We ran PBEsol on KY2CuS4 (Cmcm) (-0.5% biaxial strain in the (001) plane) and found that its longest K–X distance (X = first-shell neighbor) is 3.171 Å and its out-of-plane strain normal to (001) is 0.318 %.
We ran PBE on KSn3P3 (Pnma) (ε_[010] = -3.6%, uniaxial) and found that its longest K–X distance (X = first-shell neighbor) is 3.443 Å and its average transverse strain is 1.521 %.
We ran r2SCAN on KBSi2O6 (P212121) (at 3 GPa) and found that its longest K–X distance (X = first-shell neighbor) is 2.615 Å and its relative change in volume ΔV/V_0 is -4.337 %.
When KCu2TaSe4 (Ama2) (+1% equibiaxial strain in (010)) is calculated with r2SCAN, the longest K–X distance (X = first-shell neighbor) is 3.945 Å and the out-of-plane strain normal to (010) is -0.735 %.
When K2TaNbO6 (Pm) (-3% biaxial strain in the (001) plane) is calculated with PBEsol, the longest K–X distance (X = first-shell neighbor) is 2.984 Å and the out-of-plane strain normal to (001) is 4.098 %.